pyrochlore Ru2Tl2O7, (111) surface plane / DFT-r2SCAN / surface formation energy 1.01 J m⁻²
Zn4CdSe5 [I-4], (312) surface plane / DFT-r2SCAN / surface formation energy 0.41 J m⁻²
BiAlCdTe [R3m] / AMSET without the carriers' screening of phonons (r2SCAN's bands fitted to HSE06's, with spin-orbit coupling) / Seebeck coefficient calculated with AMSET at 900 K and an electron concentration of 10¹⁹ cm⁻³ -91 uV/K / Fröhlich scattering rate for electrons in the pristine material at 900 K 22.9 per ps / relative contribution of polar optical phonons to electron scattering in the pure crystal at 900 K 88 %
Al2Hf5C3 [R-3m] / DFT-r2SCAN / theoretical density 10.35 g/cm³ / formation energy with respect to competing phases 10 meV/atom / energy of cohesion 7.03 eV/atom / D(E_F) 0.24 per eV per atom
rocksalt sodium bromide, wavelength: 193, thickness: 2000, diameter: 50, bias: 3, gap: HSE06, bands: semilocal, hole mobility: 20 / a photodiode's simulation (drift-diffusion from r2SCAN+rVV10 and HSE06, with an input set by hand) (remark: with an input set by hand) / photodiode 3 dB bandwidth 2.12 GHz / QE at 193 nm 100 % / bandwidth × quantum efficiency 2.12 GHz / photocurrent density at saturation 97.9 A/cm²
SnCdSbP [Cc] / r2SCAN+rVV10 / theoretical density 5.42 g/cm³ / formation energy with respect to competing phases 20 meV/atom / energy of cohesion 2.87 eV/atom
FeCaOSe [Pnma], (013) surface plane / DFT-r2SCAN / surface formation energy 0.47 J m⁻²
Al5Ni2Zr [I4/mmm] / r2SCAN+rVV10 / theoretical density 4.96 g/cm³ / formation energy with respect to competing phases -1 meV/atom / energy of cohesion 4.93 eV/atom / D(E_F) 0.29 per eV per atom
Ga2SrP2 [R-3m], (10-14) surface plane / r2SCAN+rVV10 / surface formation energy 0.66 J m⁻²
Zn2Au [I4/mmm] / DFT-r2SCAN / theoretical density 11.88 g/cm³ / formation energy with respect to competing phases 22 meV/atom / energy of cohesion 2.30 eV/atom / D(E_F) 0.24 per eV per atom
Zr3O [P6322], (0001) surface / DFT-r2SCAN / surface formation energy 1.86 J m⁻²
HfCuKS3 [Cmcm] / DFT-r2SCAN / bulk modulus B_0 45 GPa